Simulation summary

compound, space group, functional, adsorption energy of whole H2O in r2SCAN [eV]
MgHf3N4(100) slab, "Cmmm, #65", r2SCAN meta-GGA, -0.69